BeInAlSeS3 [P1] by mBEEF => energy of mixing ΔE_mix (reference states: BeInAlSe4 and BeInAlS4, both in space group I-4) 4.004 meV/atom